[r2SCAN] orthorhombic Sr₂CaMoN₄ (space group Pmn2₁): average LO phonon energy = 57 meV
[r2SCAN] Ga5P3Se3 (space group Pmm2): average LO phonon energy = 31 meV
[r2SCAN] α-cristobalite germanium dioxide: average LO phonon energy = 69 meV
[r2SCAN] cubic Mg₄B₆O₁₂Se (space group I4̄3m): average LO phonon energy = 79 meV
[r2SCAN] monoclinic magnesium dititanate (MgTi₂O₅) (space group C2/c): average LO phonon energy = 87 meV
[r2SCAN] orthorhombic Cu₂SiSe₂S (space group Cmc2₁): average LO phonon energy = 40 meV
[r2SCAN+rVV10 and r2SCAN] orthorhombic HfGeTe₄ (space group Cmc2₁): average LO phonon energy = 16 meV
[r2SCAN] baddeleyite titanium dioxide: average LO phonon energy = 92 meV
[r2SCAN+rVV10 and r2SCAN] rhombohedral Sr₆N₂Te₃ (space group R3̄c): average LO phonon energy = 32 meV
[r2SCAN] half-Heusler HfCoBi: average LO phonon energy = 33 meV
[r2SCAN+rVV10 and r2SCAN] trigonal WMo₂Se₂S₄ (space group P3m1): average LO phonon energy = 39 meV
[r2SCAN] Cu2CdSiS4 (space group I-42m): average LO phonon energy = 32 meV
[r2SCAN+rVV10 and r2SCAN] orthorhombic Ba₄TeSe₂S (space group Imma): average LO phonon energy = 22 meV
[r2SCAN+rVV10 and r2SCAN] InGaS3 (space group Cmc21): average LO phonon energy = 37 meV
[r2SCAN] rhombohedral BaSr₂(PO₄)₂ (space group R3̄m): average LO phonon energy = 47 meV
[r2SCAN+rVV10 and r2SCAN] cubic silver iodide (AgI) (space group F4̄3m): average LO phonon energy = 15 meV
[r2SCAN+rVV10 and r2SCAN] rhombohedral TbH₂Br (space group R3̄m): average LO phonon energy = 81 meV
[r2SCAN] rhombohedral aluminum carbide (space group R3̄m): average LO phonon energy = 86 meV
[r2SCAN] monoclinic IrSiSe (space group P2₁/c): average LO phonon energy = 45 meV
[r2SCAN+rVV10 and r2SCAN] tetragonal Cu₂MgSiTe₄ (space group I4̄2m): average LO phonon energy = 33 meV
[r2SCAN+rVV10 and r2SCAN] rhombohedral TlSmSe₂ (space group R3̄m): average LO phonon energy = 20 meV
[r2SCAN] tetragonal Ag₂InBSe₄ (space group I4̄): average LO phonon energy = 22 meV
[r2SCAN] monoclinic Zn₂Ti₃O₈ (space group C2/m): average LO phonon energy = 70 meV
[r2SCAN] AgMg2GaS4 (space group I-42m): average LO phonon energy = 46 meV
[r2SCAN] CaMg2Al2N4 (space group Cm): average LO phonon energy = 62 meV
[r2SCAN+rVV10 and r2SCAN] tetragonal Mg₃CdTe₄ (space group P4̄m2): average LO phonon energy = 29 meV
[r2SCAN+rVV10 and r2SCAN] orthorhombic TiGeSe₄ (space group Cmc2₁): average LO phonon energy = 24 meV
[r2SCAN+rVV10 and r2SCAN] tetragonal Ag₂CdSiTe₄ (space group I4̄2m): average LO phonon energy = 19 meV
[r2SCAN] marcasite-type FeSe2 (space group Pnnm): average LO phonon energy = 40 meV
[r2SCAN+rVV10 and r2SCAN] rhombohedral RbNdSe₂ (space group R3̄m): average LO phonon energy = 23 meV
[r2SCAN] orthorhombic RbP₄N₇ (space group Pnma): average LO phonon energy = 93 meV
[r2SCAN] cubic Mg₄P₆N₁₂Te (space group I4̄3m): average LO phonon energy = 91 meV